DFT results

With PET-OMat-S (machine-learned potential), we obtain for monoclinic Nb4MnRuIr6 (C2/m) a bulk modulus of 246 GPa.